Q: What does HSE06 on r²SCAN geometries give for an O atom (bonded to 3 Ga; 3.27 Å from the defect) at an O vacancy (charge +2; the missing O was bonded to 2 In and 1 Ga; nearest metals In at 2.2 Å, Ga at 2.3 Å, In at 2.4 Å, In at 3.3 Å and Ga at 3.6 Å) in underdense amorphous InGaZnO$_{4}$ of density 5.53 g/cm³ (remark: such values missed their lab check; a learned potential made the glass)?
A: The ¹⁷O C_Q is 4.98 MHz.